First-principles data

formula	system	theory	remark	defect formation energy at the lowest-energy site (q = -1, OH beside two trapped electrons) [eV]
H_i in low-density a-InGaZnO$_{4}$ (ρ = 5.53 g/cm³)	Δμ = 0 relative to ½H$_{2}$, E$_{F}$ = CBM, sample 7 with 168 atoms	HISS	a learned potential made the glass; not checked against measurements; includes a lasting rearrangement of the glass	-0.69